Computed values

- bare amorphous InGaZnO4, reaction Hf(NMe2)3* → Hf(NMe2)2* + NMe2* (further dissociation; following Hf(NMe2)4 → Hf(NMe2)3* + NMe2*; the grafted Hf is bonded to two O of the surface), in-plane supercell area 1.16 nm²: r2SCAN+rVV10 (remark: not checked against measurements; one patch of a glass that a learned potential made; other bonds change too; the initial surface has a lower form) reaction energy ΔE -0.07 eV
- the reaction CO* → C* + O* on Ir(111) precovered with 3.9 CH per nm², 1.03 nm² cell: RPBE//rev-vdW-DF2 (remark: not checked against measurements) surface reaction energy ΔE, each adsorbate in its own cell 2.04 eV
- reaction N2* → 2 N* on N/Ti-terminated TiN(100): optB88-vdW//rev-vdW-DF2 (remark: not checked against measurements) surface reaction energy ΔE, each adsorbate in its own cell 2.58 eV
- CH2CC* → CHCC* + H* on the Si-terminated NbSi2(10-12) surface: RPBE//rev-vdW-DF2 (remark: not checked against measurements; the surface itself rearranges) surface reaction energy ΔE, each adsorbate in its own cell -0.13 eV
- reaction of adsorbed Mo(NH)F6 with adsorbed H to produce adsorbed Mo(NH)F5 and HF on the Mo/N-terminated (001) surface of β-Mo2N: optB88-vdW//rev-vdW-DF2 (remark: this method puts whole depositions too far uphill) surface reaction energy ΔE, each adsorbate in its own cell 0.11 eV
- SiClI* → SiCl* + I* on the Si-terminated CoSi2(111) surface: RPBE//rev-vdW-DF2 (remark: not checked against measurements) surface reaction energy ΔE, each adsorbate in its own cell -0.47 eV
- Si(001)-(2×1), bare except at the reaction site, reaction Si2H5* → SiH(SiH3)* + H* (decomposition of an adsorbed fragment; the group's H moves to a surface Si atom that is two bonds from its site, and its Si atom bonds to a surface Si atom that is two bonds from its site) at the two atoms of one dimer (Si-Si2H5 and Si-H), in-plane supercell area 2.36 nm²: rev-vdW-DF2//r2SCAN+rVV10 (remark: not checked against measurements; a bare dimer is flat rather than buckled in some state; other bonds change too) reaction energy ΔE -0.33 eV
- amorphous TiO2 with 4.1 OH per nm², reaction O-H* + MoO2Br2 → O-MoOBr2(OH)*, 1.46 nm² cell: optB88-vdW//r2SCAN+rVV10 (remark: not checked against measurements; one patch of a glass that a learned potential made) energy of the adsorbed products relative to the separated reactants -1.11 eV
- native-oxide model for ruthenium consisting of a disordered RuO2 layer on Ru(0001) with 3.8 OH per square nanometre, reaction OH* + H2 → H* + H2O, in-plane cell area 1.57 nm²: r2SCAN+rVV10 (remark: not checked against measurements; one patch of a glass that a learned potential made) energy of the adsorbed products relative to the separated reactants -0.89 eV, reaction energy to the fully separated products, referenced to the separated reactants 0.39 eV, by-product desorption energy 1.27 eV
- decomposition of adsorbed HCHO to adsorbed CH2 and adsorbed O on the silicon-terminated (10-11) face of hexagonal MoSi2: r2SCAN+rVV10//rev-vdW-DF2 (remark: not checked against measurements) surface reaction energy ΔE, each adsorbate in its own cell -1.15 eV
- a-Si3N4 with an areal density of 4.3 per nm² for NH2 and 4.3 per nm² for NH, reaction N-H* + PH2(tBu) → N-PH(tBu)* + H2 (PH2(tBu) = (tert-butyl)phosphine), in-plane cell area 1.16 nm²: r2SCAN+rVV10 (remark: not checked against measurements; its edge-sharing tetrahedra may be unusually reactive; one patch of a glass that a learned potential made; the slab has a lower form) energy of the adsorbed products relative to the separated reactants -0.12 eV, reaction energy to the fully separated products, referenced to the separated reactants -0.03 eV, by-product desorption energy 0.08 eV
- bare W(110), reaction HfCp(NMe2)3 → Hf(C5H5)(NMe2)2* + NMe2* (HfCp(NMe2)3 = (cyclopentadienyl)tris(dimethylamido)hafnium) at a full inhibitor layer of isopropanol (bound by iPrOH → C3H7O* + ½ H2; 4.0 per nm²), less one molecule per cell,, 1.48 nm² cell: r2SCAN+rVV10 (remark: not checked against measurements; a product has no bond to the surface, and might desorb; the inhibitors move aside, over an unknown barrier) energy of the adsorbed products relative to the separated reactants 0.73 eV